{"compound": "the reaction CH3C(CH)OH* → CH3C(C)OH* + H* on Ru(0001)", "method": "RPBE//rev-vdW-DF2", "transition-state energy relative to the adsorbed reactant [eV]": 0.06}
{"compound": "normal As-As bond close to the interface between Al2O3 and the As-terminated In0.5Ga0.5As(001) surface", "system": "1.2 Å into the In0.5Ga0.5As from interface 1, the upper As-terminated (001) face of In0.5Ga0.5As against Al2O3, at a site bonded to 1 As + 1 Ga + 1 In", "method": "HSE06 hybrid DFT", "remark": "one site in one model; this method missed its lab check", "A_iso(75As) of the atom with the highest spin population, q = +1 [MHz]": 99.3}
{"compound": "OH-terminated MgO(111) (initial bridging hydroxyl density 13.1 nm⁻²) with 1.1 OH/nm² exchanged for Cl", "system": "in-plane supercell area: 0.92 nm2", "method": "HSE06//r2SCAN+rVV10", "modification-induced vacuum level shift, measured against the potential deep inside the slab [eV]": 0.96}
{"compound": "ceria (CeO2)", "system": "substitutional Ga on the Ce site (GaCe)", "method": "DD-RSH-CAM", "remark": "this method missed its lab check", "most positive thermodynamically stable charge state [e]": 3, "lowest stable charge state q [e]": -1}
{"compound": "Co", "space_group": "P63/mmc", "system": "free-standing [10-10] nanowire (d = 0.56 nm), 10 atoms per unit cell", "method": "RPBE on rescaled PBEsol geometries", "remark": "this method missed its lab check on elements' work functions", "work function [eV]": 4.06}
{"compound": "Zr(NMe2)4 adsorbed on amorphous SiO2 with 4.1 Si-CH3 per nm²", "system": "molecular adsorption, coverage 0.69 nm⁻²", "method": "ωB97M-V//r2SCAN+rVV10", "remark": "not checked against measurements; one small patch, and a learned potential made the glass", "adsorption energy, negative when adsorption is favourable [eV]": -0.91}
{"compound": "amorphous gallium zinc oxide (Ga:Zn = 2:1 in atomic ratio) with interstitial fluorine", "system": "fluoride site in the -1 state, F bound to 2 Ga (2.05, 2.05 Å), EF at the CB edge, ref. ½F2", "method": "HSE06 hybrid DFT", "remark": "a learned potential made the glass; not checked against measurements; one site in one model", "formation energy of the defect in the -1 charge state [eV]": -3.41}
{"compound": "one Pd atom on free-standing pristine monolayer h-BN, at 6% biaxial tension", "method": "r2SCAN+rVV10", "remark": "not checked against measurements", "activation energy for penetration of the sheet from the site where it lands [eV]": 3.96}